DFT results

Crystal, Space group, Case, Functional, Remark, Result
NaSrGeNbO6, F-43m, -, r2SCAN meta-GGA, doubtful, harmonic average of the effective mass of holes over crystal directions 1.338 m_0
rhombohedral Pb2BaP2O8, No. 160, -, r2SCAN meta-GGA, -, harmonic average of the effective mass of holes over crystal directions 2.285 m_0
AgAlS2, Pna21, +3% uniaxial strain along [001], DFT (PBEsol), doubtful, harmonic average of the effective mass of holes over crystal directions 0.714 m_0
rhombohedral YOI, No. 166, -2.4% biaxial strain in the (0001) plane, r2SCAN+D3(BJ), -, harmonic average of the effective mass of holes over crystal directions 0.617 m_0; strain energy Es 13.82 meV per atom; average in-plane stress (tensile positive) -4.029 GPa
C6Cl6, P21/c, -, r2SCAN+D3(BJ), -, harmonic average of the effective mass of holes over crystal directions 3.122 m_0
cubic CSe2, No. 205, at 3 GPa, r2SCAN+rVV10, -, harmonic average of the effective mass of holes over crystal directions 0.770 m_0
Bi2SiN2O2, P-3m1, on the lattice of Bi2CN2O2, SCAN, -, harmonic average of the effective mass of holes over crystal directions 0.995 m_0; median optical transition energy 4.580 eV
Al2GeSe, I-42d, -2.4% biaxial strain in the (001) plane, r2SCAN+D3(BJ), -, harmonic average of the effective mass of holes over crystal directions 0.450 m_0; strain energy Es 9.213 meV per atom; average in-plane stress (tensile positive) -2.652 GPa
rhombohedral Pb3SeO6, No. 148, -, r2SCAN+rVV10, -, harmonic average of the effective mass of holes over crystal directions 0.963 m_0
rhombohedral B6Bi, No. 166, -, DFT (PBEsol), -, harmonic average of the effective mass of holes over crystal directions 0.472 m_0; isotropic shear modulus μ (Hill approximation) 122.3 GPa; VRH-averaged elastic modulus E 289.9 GPa; c11 346.4 GPa; c12 116.5 GPa
orthorhombic CH3SiNO, No. 62, on the lattice of CH3GeNO, DFT (PBEsol), -, harmonic average of the effective mass of holes over crystal directions 2.878 m_0
monoclinic NbTaY2N4O2, No. 6, -, r2SCAN meta-GGA, -, harmonic average of the effective mass of holes over crystal directions 0.929 m_0
PF3, Ama2, -, SG4, doubtful, harmonic average of the effective mass of holes over crystal directions 5.486 m_0
CGa4Cl6O, R3m, at 1 GPa, r2SCAN+D3(BJ), -, harmonic average of the effective mass of holes over crystal directions 1.137 m_0
triclinic C6H16Al2Cl4N2, No. 2, at 1 GPa, rVV10, -, harmonic average of the effective mass of holes over crystal directions 2.507 m_0
triclinic C20H17ClN2O4, No. 1, at 3 GPa, HSE06+D3(BJ), doubtful, harmonic average of the effective mass of holes over crystal directions 2.325 m_0
monoclinic SiO2, No. 9, +1.5% biaxial strain in the (001) plane, r2SCAN meta-GGA, doubtful, harmonic average of the effective mass of holes over crystal directions 2.156 m_0
monoclinic Bi2MgO4, No. 12, -, r2SCAN+rVV10, -, harmonic average of the effective mass of holes over crystal directions 0.909 m_0
tetragonal NbCsRb2O4, No. 121, -, AM05, doubtful, harmonic average of the effective mass of holes over crystal directions 3.150 m_0
KCNS, Pbcm, -, DFT-LDA, doubtful, harmonic average of the effective mass of holes over crystal directions 1.259 m_0
orthorhombic Au2Cs4AsP, No. 38, -, TASK, -, harmonic average of the effective mass of holes over crystal directions 1.116 m_0
orthorhombic Au2GeSe3, No. 36, -, mTASK, -, harmonic average of the effective mass of holes over crystal directions 0.790 m_0
monoclinic ordered Mg0.125Zn0.875O, No. 8, -, vdW-DF-C09, -, harmonic average of the effective mass of holes over crystal directions 0.596 m_0
tetragonal TlHBr2, No. 140, +4.5% shear strain between [110] and [001], GLLB-SC, -, harmonic average of the effective mass of holes over crystal directions 0.714 m_0